Simulation summary

An O atom (bonded to 1 Ga and 2 Zn; 3.95 Å from the defect) at an O vacancy (charge +2; the missing O was bonded to 2 In and 1 Ga; nearest metals In at 2.2 Å, Ga at 2.3 Å, In at 2.4 Å, In at 3.3 Å and Ga at 3.6 Å) in low-density non-crystalline InGaZnO₄ (mass density 5.53 g/cm³) was studied in r2SCAN (remark: such values missed their lab check; a learned potential made the glass), where its C_Q(¹⁷O) equals 4.31 MHz and its electric field gradient asymmetry parameter equals 0.51.